1. wurtzite AlN (P63mc), (11-20) surface, 9.4 Å film: PBE ionization potential (IP) 5.82 eV [expt.: AlN (P63mc): ionisation energy 9.5 eV (air-exposed epitaxial film, unchanged after sputter and anneal, synchrotron ARUPS)]